PBEsol run on Si: silicon with 2 Pd and 1 H added, in charge state −1, structure d49c1b finished: energy from the start = -0.28 eV
PBEsol run on Ge: germanium with 2 C added and 3 Ge removed, structure 2eb4a6 finished: energy from the start = 0.15 eV